Computed values

[rev-vdW-DF2] ZyALD (CpZr(NMe2)3) on clean Ta(110), coverage 0.81 per nm², reacted: split into ZrC11H22N3 (on Ta) and H (on Ta), 2 C-H bonds opened and 1 Zr-C and 1 Zr-H bonds formed (remark: the same calculation in r2SCAN+rVV10 missed its lab check; other products may be lower): ΔE_ads, reactive, from the gas phase (exothermic < 0) = -4.87 eV
[ωB97M-V//r2SCAN+rVV10] SiH3(NMe2) adsorbed on α-cristobalite SiO2(101) with 4.9 OCH3 per nm², coverage 0.61 per nm², reacted: split into SiH3 (on O) and C3H9N (with CH3 from the surface, unbound), 1 Si-N bond opened (remark: not checked against measurements; other products may be lower): ΔE_ads, reactive, from the gas phase (exothermic < 0) = -1.67 eV
[RPBE-D3//r2SCAN+rVV10] SiMe3(NMe2) adsorbed on bare amorphous Al2O3, coverage 0.90 per nm², reacted: split into SiC4H12N (on Al and O) and CH3 (on Al), 1 Si-C bond opened (remark: not checked against measurements; one small patch, and a learned potential made the glass; other products may be lower): ΔE_ads, reactive, from the gas phase (exothermic < 0) = -2.29 eV
[r2SCAN+rVV10] InMe3 adsorbed on bare tetragonal SrTiO3(001), TiO2-ended, coverage 0.83 per nm², reacted: split into InCH3 (on O) and 2 × CH3 (on Ti), 2 In-C bonds opened (remark: not checked against measurements; the real surface's reconstruction is left out): ΔE_ads, reactive, from the gas phase (exothermic < 0) = -1.92 eV
[rev-vdW-DF2] HfCp(NMe2)3 adsorbed on bare C54-TiSi2(001), coverage 0.64 per nm², reacted: split into HfC6H18N3 (on Si and Ti) and C5H5 (on Ti), 5 Hf-C bonds opened (remark: not checked against measurements; the thin slab distorts; the surface is metastable, as it has a lower form; other products may be lower): ΔE_ads, reactive, from the gas phase (exothermic < 0) = -2.40 eV
[ωB97M-V//r2SCAN+rVV10] XeF2 adsorbed on bare β-Si3N4(0001), coverage 0.67 per nm², reacted: split into Xe (on Si) and 2 × F (on Si), 2 Xe-F bonds opened (remark: not checked against measurements; the surface is metastable, as it has a lower form): ΔE_ads, reactive, from the gas phase (exothermic < 0) = -7.55 eV
[r2SCAN+rVV10] SiMe3Cl adsorbed on TiN(111), with a full layer of F in the places of the next N, coverage 1.08 per nm², reacted: split into SiC3H9F (with F from the surface, unbound) and Cl (on Ti), 1 Si-Cl bond opened (remark: not checked against measurements; an idealized termination; other products may be lower): ΔE_ads, reactive, from the gas phase (exothermic < 0) = -0.96 eV
[rev-vdW-DF2//r2SCAN+rVV10] HBr adsorbed on bare monoclinic WO3(001), coverage 0.92 per nm², reacted: split into Br (on W) and H (on O), 1 Br-H bond opened (remark: not checked against measurements; other products may be lower): ΔE_ads, reactive, from the gas phase (exothermic < 0) = -0.59 eV
[r2SCAN+rVV10] trimethylchlorosilane adsorbed on clean TiC(100), coverage 0.82 per nm², reacted: split into SiC3H9 (on C) and Cl (on Ti), 1 Si-Cl bond opened (remark: this method missed its lab check; other products may be lower): ΔE_ads, reactive, from the gas phase (exothermic < 0) = -1.29 eV
[r2SCAN+rVV10] Zr(NMe2)4 adsorbed on Ge(100)-(2×1), with one OH and one H on each dimer, and every OH on the same side of the row, coverage 0.78 per nm², reacted: ZrC8H25N4 (with H from the surface, on O) (remark: not checked against measurements; other products may be lower): ΔE_ads, reactive, from the gas phase (exothermic < 0) = -2.68 eV
[RPBE-D3//r2SCAN+rVV10] B2H6 on the unhydroxylated clean wz-ZnO(10-10) surface, coverage 0.75 per nm², reacted: 1 of its B on 1 O, 1 of its H on 1 Zn, 1 of its B on 1 Zn, rearranged, and in the adsorbate 1 B-H bond opened (remark: not checked against measurements; other products may be lower): ΔE_ads, reactive, from the gas phase (exothermic < 0) = -1.72 eV
[RPBE-D3//r2SCAN+rVV10] acetic acid adsorbed on amorphous Ta2O5 with 4.7 OH per nm², coverage 0.79 per nm², reacted: split into C2H3O2 (on Ta) and H (on O), 1 O-H bond opened (remark: not checked against measurements; one small patch, and a learned potential made the glass; the surface is metastable, as it has a lower form; other products may be lower): ΔE_ads, reactive, from the gas phase (exothermic < 0) = -1.28 eV